Computed values

[DFT-PBE] tetragonal NbCrCN (space group P4/mmm) (remark: not the ground state): density of states within about 0.2 eV of the Fermi level = 0.375 states/eV per atom, mean Fermi velocity = 5.193 10⁵ m/s, spin polarisation near the Fermi level = 5.63 %, largest spin moment on one atom = 2.217 μB, Drude plasma energy (mean over directions) = 5.552 eV, Drude plasma energy (in the basal plane) = 5.560 eV
[DFT-PBE] Pt4SiGe (space group P-6m2): density of states within about 0.2 eV of the Fermi level = 0.463 states/eV per atom
[DFT-PBE] Hf2Nb (space group P-3m1), at 2 GPa: density of states within about 0.2 eV of the Fermi level = 0.969 states/eV per atom
[RPBE] orthorhombic ordered NbAs0.5P0.5 (space group Imm2), +1.5% uniaxial strain along [001], other dimensions held (remark: doubtful): density of states within about 0.2 eV of the Fermi level = 0.182 states/eV per atom
[DFT-PBEsol] monoclinic Ir3PdGeSi3 (space group Pm): density of states within about 0.2 eV of the Fermi level = 0.236 states/eV per atom
[RPBE] CuPt-ordered GaAs0.5Sb0.5 (space group R3m) (remark: doubtful): density of states within about 0.2 eV of the Fermi level = 0.032 states/eV per atom
[SCAN] tetragonal Al5CuW2 (space group P4/mmm) (remark: doubtful): density of states within about 0.2 eV of the Fermi level = 0.096 states/eV per atom
[SCAN] tetragonal Fe2LiNaP2 (space group P4mm): density of states within about 0.2 eV of the Fermi level = 0.401 states/eV per atom